Relaxed structures from a DFT study of Cl substituting for Cu at the coincidence interface of Al-terminated θ-CuAl2(001) with Ta-terminated WC-type TaN(0001)

They can include metastable forms and reference structures, such as a clean host or a free molecule. Learned potentials proposed many of the starting structures, and made any amorphous part.

A slab (Al62Cu31N45Ta60), relaxed in r2SCAN with the first 48 atoms held:
198
Lattice="6.0007 6.0007 0 -12.0015 6.0007 0 0 0 35.52" pbc="T T F"
N 1.68 2.054 13.746
N -9.531 5.256 13.701
N -1.928 5.659 13.749
N 5.671 6.046 13.747
N -4.745 6.469 13.737
N -7.523 7.259 13.728
N -5.535 9.249 13.729
N -1.137 2.862 13.8
N -3.934 3.651 13.75
N 3.668 4.057 13.757
N -6.737 4.447 13.77
N 0.883 4.844 13.791
N 2.879 6.842 13.792
N 0.071 7.654 13.776
N -2.721 8.462 13.771
Ta -2.366 4.076 15.233
Ta -5.137 4.861 15.187
Ta -7.973 5.676 15.172
Ta -0.339 6.023 15.22
Ta -10.721 6.429 15.155
Ta -3.154 6.846 15.186
Ta 1.687 8.048 15.224
Ta -8.712 8.436 15.191
Ta -3.969 9.682 15.174
Ta -6.727 10.421 15.196
Ta -1.525 1.22 15.271
Ta 0.488 3.234 15.269
Ta 2.478 5.23 15.32
Ta -5.948 7.657 15.251
Ta -1.124 8.832 15.311
Cu -6.841 4.748 17.242
Cu -3.059 8.53 17.239
Cu -9.945 7.494 17.337
Cu -5.804 11.642 17.342
Cu -2.603 2.602 17.419
Cu -0.912 4.29 17.423
Al -4.739 3.614 17.632
Al -9.335 5.018 17.601
Al -1.927 6.425 17.613
Al -4.758 6.456 17.589
Al 0.818 6.852 17.598
Al -8.035 9.699 17.561
Al -7.471 7.071 17.698
Al -5.394 9.16 17.7
Al -0.283 1.967 17.804
Al 1.44 4.119 17.8
Al 3.557 6.237 17.795
Al -1.16 8.836 18.72
Ta -1.534 1.257 6.514
Ta 0.467 3.257 6.513
Ta -2.331 4.055 6.514
Ta -5.13 4.853 6.507
Ta 2.467 5.257 6.514
Ta -7.932 5.655 6.5
Ta -0.331 6.055 6.515
Ta -10.735 6.458 6.503
Ta -3.13 6.854 6.507
Ta -5.932 7.655 6.5
Ta 1.669 8.055 6.515
Ta -8.735 8.458 6.504
Ta -1.13 8.854 6.508
Ta -3.931 9.655 6.5
Ta -6.734 10.458 6.504
N 1.665 2.059 7.98
N -1.133 2.856 7.989
N -3.932 3.654 7.987
N 3.665 4.059 7.981
N -6.732 4.454 7.979
N 0.867 4.856 7.99
N -9.534 5.257 7.973
N -1.931 5.655 7.987
N 5.665 6.059 7.98
N -4.732 6.455 7.978
N 2.867 6.856 7.99
N -7.534 7.258 7.973
N 0.069 7.655 7.988
N -2.731 8.455 7.979
N -5.534 9.258 7.973
Ta -1.528 1.251 9.416
Ta 0.472 3.252 9.416
Ta -2.326 4.05 9.414
Ta -5.126 4.849 9.405
Ta 2.473 5.252 9.417
Ta -7.927 5.65 9.396
Ta -0.326 6.05 9.416
Ta -10.73 6.452 9.399
Ta -3.126 6.85 9.405
Ta -5.927 7.651 9.397
Ta 1.674 8.05 9.416
Ta -8.729 8.453 9.401
Ta -1.125 8.849 9.409
Ta -3.927 9.65 9.396
Ta -6.729 10.452 9.401
N -9.531 5.253 10.846
N 1.667 2.058 10.859
N -1.131 2.853 10.879
N -3.93 3.651 10.87
N 3.667 4.057 10.863
N -6.73 4.449 10.861
N 0.871 4.853 10.88
N -1.928 5.653 10.87
N 5.666 6.056 10.86
N -4.731 6.454 10.858
N 2.87 6.853 10.88
N -7.53 7.255 10.851
N 0.07 7.653 10.875
N -2.726 8.454 10.861
N -5.532 9.254 10.851
Ta -1.529 1.252 12.337
Ta 0.471 3.252 12.336
Ta -2.327 4.05 12.325
Ta -5.129 4.849 12.311
Ta 2.473 5.251 12.34
Ta -7.926 5.649 12.295
Ta -0.324 6.051 12.329
Ta -10.731 6.453 12.293
Ta -3.126 6.853 12.311
Ta -5.928 7.652 12.303
Ta 1.672 8.048 12.33
Ta -8.728 8.453 12.305
Ta -1.126 8.851 12.333
Ta -3.925 9.65 12.295
Ta -6.73 10.452 12.306
Cu -3.788 1.975 19.328
Cu -0.329 5.474 19.349
Cu -9.159 8.386 19.327
Cu -6.709 10.819 19.311
Cu -6.281 5.275 19.458
Cu -3.557 7.976 19.461
Al -2.278 3.951 19.882
Al -10.607 6.282 19.881
Al -1.483 1.145 20.347
Al 0.537 3.188 20.372
Al -2.652 10.302 20.643
Al -5.498 3.178 20.732
Al 3.426 4.251 20.708
Al 1.575 6.101 20.7
Al -7.386 7.207 20.669
Al -5.451 9.126 20.682
Al -4.227 5.956 20.765
Al -1.476 7.233 20.79
Cu -6.399 11.229 21.632
Cu -3.428 2.218 21.669
Cu -0.521 5.162 21.709
Cu -9.524 8.068 21.656
Cu -6.47 5.199 21.844
Cu -3.486 8.178 21.899
Al 0.42 1.259 22.822
Al -1.46 3.187 22.895
Al 1.513 4.186 22.875
Al 3.48 6.154 22.858
Al 0.483 7.261 22.93
Al -7.416 9.121 22.904
Al -4.387 4.231 23.012
Al -8.584 6.053 23.008
Al -1.501 9.19 23.018
Al -2.525 6.169 23.118
Al -5.474 7.249 23.101
Al -4.473 10.124 23.159
Cu -9.545 8.163 24.039
Cu -6.519 11.248 24.012
Cu -3.473 2.135 24.086
Cu -6.442 5.192 24.241
Cu -0.445 5.232 24.162
Cu -3.476 8.179 24.548
Cu -2.612 4.251 24.954
Cu -5.928 9.043 25.082
Al -1.442 1.252 25.192
Al 0.432 3.115 25.174
Al 3.428 4.199 25.175
Al -1.12 7.498 25.155
Al -10.496 6.149 25.26
Al 1.612 6.192 25.303
Al -7.575 7.19 25.294
Al -8.39 4.311 25.423
Al -4.365 6.013 25.351
Al -5.206 3.354 25.496
Cu -6.544 11.155 26.414
Cu -9.604 8.13 26.508
Al -0.72 5.29 26.637
Cu -3.365 2.185 26.701
Cu -6.387 5.256 26.808
Al -4.503 9.974 27.013
Al -2.843 7.403 27.176
Al -5.733 7.64 27.24
Al -3.088 4.558 27.347
Al -0.958 2.654 27.48
Al 1.578 4.188 27.495
Al 3.575 6.05 27.542
Al -7.696 9.296 27.614
Al -8.349 6.51 27.886
Al -11.194 6.659 27.938
Al 0.998 6.787 27.974
Al -1.885 9.766 28.221
Al -5.261 3.383 28.306
Al -4.653 5.941 28.927
Cu -9.809 4.981 29.139
Al -4.086 8.547 29.308

A slab (Al62ClCu30N45Ta60), relaxed in r2SCAN with the first 48 atoms held:
198
Lattice="6.0007 6.0007 0 -12.0015 6.0007 0 0 0 35.52" pbc="T T F"
N 1.68 2.054 13.746
N -9.531 5.256 13.701
N -1.928 5.659 13.749
N 5.671 6.046 13.747
N -4.745 6.469 13.737
N -7.523 7.259 13.728
N -5.535 9.249 13.729
N -1.137 2.862 13.8
N -3.934 3.651 13.75
N 3.668 4.057 13.757
N -6.737 4.447 13.77
N 0.883 4.844 13.791
N 2.879 6.842 13.792
N 0.071 7.654 13.776
N -2.721 8.462 13.771
Ta -2.366 4.076 15.233
Ta -5.137 4.861 15.187
Ta -7.973 5.676 15.172
Ta -0.339 6.023 15.22
Ta -10.721 6.429 15.155
Ta -3.154 6.846 15.186
Ta 1.687 8.048 15.224
Ta -8.712 8.436 15.191
Ta -3.969 9.682 15.174
Ta -6.727 10.421 15.196
Ta -1.525 1.22 15.271
Ta 0.488 3.234 15.269
Ta 2.478 5.23 15.32
Ta -5.948 7.657 15.251
Ta -1.124 8.832 15.311
Cu -6.841 4.748 17.242
Cu -3.059 8.53 17.239
Cu -9.945 7.494 17.337
Cu -5.804 11.642 17.342
Cu -2.603 2.602 17.419
Cu -0.912 4.29 17.423
Al -4.739 3.614 17.632
Al -9.335 5.018 17.601
Al -1.927 6.425 17.613
Al -4.758 6.456 17.589
Al 0.818 6.852 17.598
Al -8.035 9.699 17.561
Al -7.471 7.071 17.698
Al -5.394 9.16 17.7
Al -0.283 1.967 17.804
Al 1.44 4.119 17.8
Al 3.557 6.237 17.795
Al -1.16 8.836 18.72
Ta -1.534 1.257 6.513
Ta 0.467 3.257 6.513
Ta -2.331 4.054 6.514
Ta -5.13 4.853 6.507
Ta 2.467 5.257 6.514
Ta -7.932 5.655 6.5
Ta -0.331 6.055 6.515
Ta -10.735 6.457 6.503
Ta -3.13 6.854 6.507
Ta -5.932 7.655 6.5
Ta 1.67 8.055 6.515
Ta -8.734 8.458 6.504
Ta -1.129 8.854 6.508
Ta -3.931 9.655 6.5
Ta -6.734 10.458 6.504
N 1.665 2.059 7.98
N -1.133 2.856 7.989
N -3.932 3.654 7.987
N 3.666 4.058 7.981
N -6.732 4.454 7.979
N 0.868 4.856 7.99
N -9.534 5.257 7.973
N -1.931 5.655 7.987
N 5.665 6.058 7.98
N -4.732 6.455 7.978
N 2.868 6.856 7.99
N -7.534 7.257 7.973
N 0.069 7.655 7.988
N -2.731 8.455 7.979
N -5.534 9.258 7.973
Ta -1.528 1.251 9.416
Ta 0.472 3.252 9.415
Ta -2.326 4.05 9.414
Ta -5.126 4.849 9.405
Ta 2.473 5.251 9.417
Ta -7.927 5.65 9.396
Ta -0.326 6.05 9.416
Ta -10.729 6.452 9.398
Ta -3.125 6.85 9.405
Ta -5.927 7.65 9.397
Ta 1.674 8.05 9.416
Ta -8.729 8.452 9.401
Ta -1.125 8.849 9.409
Ta -3.927 9.65 9.396
Ta -6.729 10.452 9.401
N -9.531 5.253 10.846
N 1.668 2.058 10.859
N -1.13 2.853 10.878
N -3.93 3.651 10.87
N 3.667 4.057 10.863
N -6.73 4.449 10.861
N 0.871 4.853 10.88
N -1.928 5.653 10.87
N 5.666 6.056 10.859
N -4.731 6.454 10.858
N 2.871 6.853 10.88
N -7.53 7.255 10.851
N 0.071 7.653 10.875
N -2.726 8.453 10.861
N -5.531 9.254 10.851
Ta -1.528 1.252 12.337
Ta 0.471 3.251 12.336
Ta -2.327 4.05 12.325
Ta -5.129 4.849 12.311
Ta 2.473 5.251 12.34
Ta -7.926 5.648 12.295
Ta -0.324 6.051 12.329
Ta -10.73 6.453 12.293
Ta -3.126 6.852 12.311
Ta -5.928 7.652 12.303
Ta 1.673 8.048 12.33
Ta -8.728 8.453 12.304
Ta -1.126 8.85 12.333
Ta -3.925 9.65 12.295
Ta -6.73 10.452 12.305
Cu -3.776 1.954 19.332
Cu -9.174 8.381 19.339
Cu -6.722 10.839 19.3
Cu -6.294 5.262 19.44
Cu -0.32 5.439 19.382
Cu -3.545 7.997 19.444
Al -2.271 3.925 19.831
Al -10.615 6.29 19.906
Al -1.473 1.141 20.369
Al 0.545 3.179 20.428
Al -8.64 4.355 20.615
Al -5.47 9.145 20.618
Al -5.504 3.146 20.703
Al 3.373 4.302 20.659
Al -4.215 5.946 20.663
Al 1.54 6.125 20.749
Al -7.406 7.188 20.651
Al -1.466 7.192 20.764
Cu -6.41 11.218 21.626
Cu -3.414 2.225 21.672
Cu -9.506 8.093 21.699
Cu -0.523 5.123 21.782
Cu -6.458 5.191 21.826
Cu -3.499 8.191 21.816
Al 3.484 6.12 22.846
Al -7.508 9.174 22.774
Al 0.501 1.179 22.853
Al -1.389 3.102 22.919
Al -4.384 4.226 22.868
Al -5.574 7.286 22.906
Al -1.429 9.12 22.89
Al 1.536 4.148 22.994
Al -8.494 6.107 23.018
Al -2.559 6.137 23.044
Al 0.44 7.179 22.992
Al -4.449 10.241 23.035
Cu -3.487 2.215 24.045
Cu -6.49 11.184 24.056
Cu -9.478 8.116 24.183
Cu -3.612 8.233 24.245
Cu -6.258 5.213 24.265
Cu -0.485 5.179 24.281
Cu -6.303 8.811 24.819
Al -8.34 4.199 25.127
Al -1.446 1.122 25.167
Al 1.615 6.114 25.25
Al 0.181 8.765 25.268
Al 3.486 4.109 25.36
Al -10.513 6.218 25.402
Al 0.691 3.046 25.516
Cu -1.75 3.471 25.471
Al -3.904 4.646 25.49
Al -1.934 6.999 25.498
Al -7.805 6.968 25.746
Al -4.97 7.064 25.992
Cu -4.476 9.782 26.141
Cu -3.593 2.19 26.424
Cu -6.544 11.181 26.523
Cu -6.42 4.892 26.674
Al -0.629 5.122 26.884
Al -6.535 8.875 27.36
Al 3.44 6.15 27.5
Al -0.114 1.402 27.677
Al 1.755 4.2 27.733
Al -8.716 4.946 27.656
Al -1.307 8.567 27.653
Al -3.017 5.968 27.887
Al 0.902 6.98 27.879
Al -2.068 3.233 28.062
Al -4.742 3.73 28.088
Al -3.943 8.499 28.429
Al -8.203 7.294 28.537
Al -5.701 6.352 28.637
Al -5.179 10.906 28.594
Cl 2.388 2.809 29.615

A slab (Al62Cu31N45Ta60), relaxed in r2SCAN with the first 48 atoms held:
198
Lattice="6.0007 6.0007 0 -12.0015 6.0007 0 0 0 35.52" pbc="T T F"
N 1.68 2.054 13.746
N -9.531 5.256 13.701
N -1.928 5.659 13.749
N 5.671 6.046 13.747
N -4.745 6.469 13.737
N -7.523 7.259 13.728
N -5.535 9.249 13.729
N -1.137 2.862 13.8
N -3.934 3.651 13.75
N 3.668 4.057 13.757
N -6.737 4.447 13.77
N 0.883 4.844 13.791
N 2.879 6.842 13.792
N 0.071 7.654 13.776
N -2.721 8.462 13.771
Ta -2.366 4.076 15.233
Ta -5.137 4.861 15.187
Ta -7.973 5.676 15.172
Ta -0.339 6.023 15.22
Ta -10.721 6.429 15.155
Ta -3.154 6.846 15.186
Ta 1.687 8.048 15.224
Ta -8.712 8.436 15.191
Ta -3.969 9.682 15.174
Ta -6.727 10.421 15.196
Ta -1.525 1.22 15.271
Ta 0.488 3.234 15.269
Ta 2.478 5.23 15.32
Ta -5.948 7.657 15.251
Ta -1.124 8.832 15.311
Cu -6.841 4.748 17.242
Cu -3.059 8.53 17.239
Cu -9.945 7.494 17.337
Cu -5.804 11.642 17.342
Cu -2.603 2.602 17.419
Cu -0.912 4.29 17.423
Al -4.739 3.614 17.632
Al -9.335 5.018 17.601
Al -1.927 6.425 17.613
Al -4.758 6.456 17.589
Al 0.818 6.852 17.598
Al -8.035 9.699 17.561
Al -7.471 7.071 17.698
Al -5.394 9.16 17.7
Al -0.283 1.967 17.804
Al 1.44 4.119 17.8
Al 3.557 6.237 17.795
Al -1.16 8.836 18.72
Ta -1.534 1.257 6.513
Ta 0.467 3.257 6.513
Ta -2.331 4.054 6.514
Ta -5.13 4.853 6.507
Ta 2.467 5.257 6.514
Ta -7.932 5.655 6.5
Ta -0.331 6.055 6.515
Ta -10.735 6.457 6.503
Ta -3.13 6.854 6.507
Ta -5.932 7.655 6.5
Ta 1.67 8.055 6.515
Ta -8.734 8.458 6.504
Ta -1.129 8.854 6.508
Ta -3.931 9.655 6.5
Ta -6.734 10.458 6.504
N 1.665 2.059 7.98
N -1.133 2.856 7.989
N -3.932 3.654 7.987
N 3.666 4.059 7.981
N -6.732 4.454 7.979
N 0.868 4.856 7.99
N -9.534 5.257 7.973
N -1.931 5.655 7.987
N 5.665 6.059 7.98
N -4.732 6.455 7.978
N 2.868 6.856 7.99
N -7.534 7.257 7.973
N 0.069 7.655 7.988
N -2.731 8.455 7.979
N -5.534 9.258 7.973
Ta -1.528 1.251 9.416
Ta 0.472 3.252 9.415
Ta -2.326 4.05 9.414
Ta -5.126 4.849 9.405
Ta 2.473 5.251 9.417
Ta -7.927 5.65 9.396
Ta -0.326 6.05 9.416
Ta -10.729 6.452 9.399
Ta -3.125 6.85 9.405
Ta -5.927 7.651 9.397
Ta 1.674 8.05 9.416
Ta -8.729 8.452 9.401
Ta -1.125 8.849 9.409
Ta -3.927 9.65 9.396
Ta -6.729 10.452 9.401
N -9.531 5.253 10.846
N 1.668 2.058 10.859
N -1.13 2.853 10.878
N -3.93 3.651 10.87
N 3.667 4.057 10.863
N -6.73 4.449 10.861
N 0.871 4.853 10.88
N -1.928 5.653 10.87
N 5.666 6.056 10.86
N -4.731 6.454 10.858
N 2.87 6.853 10.88
N -7.53 7.255 10.851
N 0.071 7.653 10.875
N -2.726 8.453 10.861
N -5.532 9.254 10.851
Ta -1.528 1.252 12.337
Ta 0.471 3.251 12.336
Ta -2.327 4.05 12.325
Ta -5.129 4.849 12.311
Ta 2.473 5.251 12.34
Ta -7.926 5.648 12.294
Ta -0.324 6.051 12.329
Ta -10.731 6.453 12.293
Ta -3.126 6.852 12.311
Ta -5.928 7.651 12.303
Ta 1.673 8.048 12.33
Ta -8.728 8.453 12.305
Ta -1.126 8.85 12.333
Ta -3.925 9.65 12.295
Ta -6.73 10.452 12.305
Cu -3.774 1.986 19.345
Cu -9.157 8.379 19.317
Cu -6.701 10.833 19.307
Cu -0.315 5.454 19.366
Cu -6.307 5.24 19.452
Cu -3.552 7.999 19.453
Al -2.28 3.959 19.836
Al -10.601 6.279 19.919
Al -1.48 1.148 20.366
Al 0.539 3.172 20.386
Al 3.336 4.349 20.588
Al -7.408 7.168 20.634
Al -5.464 9.126 20.637
Al -2.651 10.311 20.636
Al -5.509 3.157 20.735
Al -4.249 5.941 20.677
Al 1.516 6.175 20.755
Al -1.466 7.197 20.756
Cu -9.522 8.076 21.646
Cu -6.413 11.22 21.644
Cu -3.404 2.26 21.704
Cu -0.54 5.116 21.748
Cu -6.473 5.187 21.855
Cu -3.503 8.151 21.851
Al -7.505 9.198 22.657
Al 0.501 1.172 22.842
Al 3.497 6.135 22.836
Al 1.564 4.176 22.867
Al -5.585 7.278 22.921
Al -1.383 3.1 22.953
Al -4.439 4.239 22.965
Al -8.559 6.048 22.978
Al -2.521 6.128 22.998
Al 0.451 7.24 23.018
Al -1.458 9.132 22.957
Al -4.488 10.137 23.101
Cu -3.462 2.244 24.129
Cu -9.409 8.105 24.101
Cu -6.477 11.137 24.141
Cu -0.459 5.14 24.226
Cu -6.385 5.293 24.326
Cu -3.571 8.087 24.333
Cu -6.648 8.678 24.791
Al -1.54 1.053 25.169
Al 0.653 3.024 25.188
Al 3.403 4.225 25.198
Al 1.577 6.218 25.221
Al -2.478 10.175 25.155
Al -5.568 3.087 25.344
Al -3.477 5.063 25.322
Al -10.551 6.203 25.338
Al -1.425 7.176 25.344
Cu -1.698 3.424 25.565
Al -8.015 6.949 25.852
Al -5.217 7.058 26.033
Cu -4.773 9.714 25.985
Cu -3.443 2.17 26.716
Cu -6.755 5.023 26.792
Cu 5.499 5.528 26.801
Al -0.294 4.944 26.898
Al -6.929 9.092 27.301
Al -0.662 2.027 27.523
Al 3.066 5.717 27.482
Al 2.043 3.262 27.624
Al -9.169 4.955 27.594
Al -2.889 6.37 27.625
Al 0.545 7.25 27.64
Al -1.562 8.784 27.601
Al -4.908 3.943 27.916
Cu -10.596 6.881 27.987
Al -2.326 3.885 28.21
Al -4.248 8.535 28.387
Al -5.833 6.43 28.72
Al -8.314 7.305 28.7
Al -5.518 10.753 28.932

A slab (Al62ClCu30N45Ta60), relaxed in r2SCAN with the first 48 atoms held:
198
Lattice="6.0007 6.0007 0 -12.0015 6.0007 0 0 0 35.52" pbc="T T F"
N 1.68 2.054 13.746
N -9.531 5.256 13.701
N -1.928 5.659 13.749
N 5.671 6.046 13.747
N -4.745 6.469 13.737
N -7.523 7.259 13.728
N -5.535 9.249 13.729
N -1.137 2.862 13.8
N -3.934 3.651 13.75
N 3.668 4.057 13.757
N -6.737 4.447 13.77
N 0.883 4.844 13.791
N 2.879 6.842 13.792
N 0.071 7.654 13.776
N -2.721 8.462 13.771
Ta -2.366 4.076 15.233
Ta -5.137 4.861 15.187
Ta -7.973 5.676 15.172
Ta -0.339 6.023 15.22
Ta -10.721 6.429 15.155
Ta -3.154 6.846 15.186
Ta 1.687 8.048 15.224
Ta -8.712 8.436 15.191
Ta -3.969 9.682 15.174
Ta -6.727 10.421 15.196
Ta -1.525 1.22 15.271
Ta 0.488 3.234 15.269
Ta 2.478 5.23 15.32
Ta -5.948 7.657 15.251
Ta -1.124 8.832 15.311
Cu -6.841 4.748 17.242
Cu -3.059 8.53 17.239
Cu -9.945 7.494 17.337
Cu -5.804 11.642 17.342
Cu -2.603 2.602 17.419
Cu -0.912 4.29 17.423
Al -4.739 3.614 17.632
Al -9.335 5.018 17.601
Al -1.927 6.425 17.613
Al -4.758 6.456 17.589
Al 0.818 6.852 17.598
Al -8.035 9.699 17.561
Al -7.471 7.071 17.698
Al -5.394 9.16 17.7
Al -0.283 1.967 17.804
Al 1.44 4.119 17.8
Al 3.557 6.237 17.795
Al -1.16 8.836 18.72
Ta -1.534 1.257 6.513
Ta 0.467 3.257 6.513
Ta -2.331 4.054 6.514
Ta -5.13 4.853 6.507
Ta 2.467 5.257 6.514
Ta -7.932 5.655 6.5
Ta -0.331 6.055 6.515
Ta -10.735 6.457 6.503
Ta -3.13 6.854 6.507
Ta -5.932 7.655 6.5
Ta 1.67 8.055 6.515
Ta -8.734 8.458 6.504
Ta -1.129 8.854 6.508
Ta -3.931 9.655 6.5
Ta -6.734 10.458 6.504
N 1.665 2.059 7.98
N -1.133 2.856 7.989
N -3.932 3.654 7.987
N 3.666 4.059 7.981
N -6.732 4.454 7.979
N 0.868 4.856 7.99
N -9.534 5.257 7.973
N -1.931 5.655 7.987
N 5.665 6.059 7.98
N -4.732 6.455 7.978
N 2.868 6.856 7.99
N -7.534 7.257 7.973
N 0.069 7.655 7.988
N -2.731 8.455 7.979
N -5.534 9.258 7.973
Ta -1.528 1.251 9.416
Ta 0.472 3.252 9.415
Ta -2.326 4.05 9.414
Ta -5.126 4.849 9.405
Ta 2.473 5.251 9.417
Ta -7.927 5.65 9.396
Ta -0.326 6.05 9.416
Ta -10.729 6.452 9.399
Ta -3.125 6.85 9.405
Ta -5.927 7.651 9.397
Ta 1.674 8.05 9.416
Ta -8.729 8.452 9.401
Ta -1.125 8.849 9.409
Ta -3.926 9.65 9.396
Ta -6.729 10.452 9.401
N -9.531 5.253 10.846
N 1.668 2.058 10.859
N -1.13 2.853 10.878
N -3.93 3.651 10.87
N 3.667 4.057 10.863
N -6.73 4.449 10.861
N 0.871 4.853 10.88
N -1.928 5.653 10.87
N 5.666 6.056 10.86
N -4.731 6.454 10.858
N 2.871 6.853 10.88
N -7.53 7.255 10.851
N 0.07 7.653 10.875
N -2.726 8.454 10.861
N -5.531 9.254 10.851
Ta -1.528 1.252 12.337
Ta 0.471 3.251 12.336
Ta -2.327 4.05 12.325
Ta -5.129 4.849 12.311
Ta 2.473 5.251 12.34
Ta -7.926 5.649 12.295
Ta -0.324 6.051 12.329
Ta -10.73 6.454 12.293
Ta -3.126 6.852 12.31
Ta -5.928 7.652 12.303
Ta 1.673 8.048 12.33
Ta -8.728 8.453 12.304
Ta -1.126 8.85 12.333
Ta -3.925 9.65 12.295
Ta -6.73 10.452 12.306
Cu -3.776 1.949 19.322
Cu -6.731 10.845 19.308
Cu -6.302 5.28 19.431
Cu -0.307 5.436 19.381
Cu -3.545 7.999 19.447
Cu -9.185 8.39 19.351
Al -2.247 3.908 19.827
Al -10.614 6.299 19.912
Al -1.471 1.136 20.366
Al 0.557 3.179 20.448
Al -8.649 4.349 20.607
Al -5.476 9.146 20.622
Al -5.497 3.146 20.686
Al 3.404 4.276 20.714
Al -4.224 5.958 20.66
Al 1.565 6.11 20.743
Al -7.41 7.207 20.67
Al -1.457 7.195 20.757
Cu -6.397 11.227 21.64
Cu -3.397 2.227 21.65
Cu -9.492 8.112 21.743
Cu -0.509 5.143 21.779
Cu -6.463 5.189 21.798
Cu -3.498 8.184 21.823
Al -4.35 4.228 22.83
Al 0.523 1.189 22.884
Al -1.372 3.114 22.89
Al 3.496 6.134 22.872
Al -1.433 9.124 22.901
Al -7.508 9.163 22.867
Al 1.544 4.156 23.014
Al -8.529 6.103 23.003
Al 0.465 7.194 22.981
Al -5.562 7.258 22.954
Al -4.46 10.241 23.031
Al -2.536 6.152 23.055
Cu -3.464 2.214 24.018
Cu -6.499 11.223 24.069
Cu -6.251 5.124 24.197
Cu -3.583 8.248 24.247
Cu -0.474 5.225 24.277
Cu -9.507 8.125 24.294
Cu -6.095 8.921 24.822
Al -8.319 4.197 25.163
Al 1.657 6.096 25.236
Al -1.4 1.15 25.254
Al 0.221 8.774 25.278
Cu -1.773 3.513 25.4
Al 3.534 4.137 25.391
Al -3.905 4.689 25.433
Al -10.49 6.12 25.407
Al -7.543 6.956 25.442
Al -1.897 7.051 25.517
Al 0.638 3.128 25.555
Al -4.848 7.142 26.054
Cu -4.371 9.743 26.308
Cu -3.565 2.189 26.392
Cu -6.388 4.962 26.634
Cu -6.516 11.136 26.573
Al -0.644 5.157 26.857
Al -9.339 8.01 27.136
Al -6.638 8.796 27.422
Al 3.395 6.105 27.486
Al -8.65 5.349 27.595
Al -1.378 8.758 27.635
Al 0.023 1.288 27.788
Al 0.822 7.104 27.799
Al -3.029 5.945 27.883
Al -1.943 3.126 27.961
Al -4.7 3.76 28.016
Al 1.572 4.32 28.136
Al -3.943 8.444 28.535
Al -5.754 6.412 28.551
Al -5.042 10.858 28.599
Cl 1.266 3.879 30.22
